{"compound": "heavily magnesium-doped silicon (Fd-3m, 3.12% of sites substituted, 1.5×10²¹ cm⁻³)", "system": "periodic array of neutral dopants, at the undoped r2SCAN lattice, no spin-orbit coupling", "method": "r2SCAN", "remark": "not checked against measurements; its carriers are neither clearly free nor bound", "CBM shift upon doping, with host-core alignment [eV]": 0.158, "spectral weight retained by the conduction band edge [%]": 93, "Mg contribution to the conduction band minimum [%]": 1.1}
{"compound": "MoCl₅(ads) on Mo₃Si(110) with Si termination and a precoverage of 8.9 Si/nm²", "system": "1.35 nm² cell", "method": "r²SCAN+rVV10//rev-vdW-DF2", "remark": "the same calculation in rev-vdW-DF2 missed its lab check on clean surfaces; it may split as it lands", "ΔE_ads (negative for stable adsorption) [eV]": -3.09, "ΔΔE_ads vs. clean surface (positive = weaker binding) [eV]": 0.81}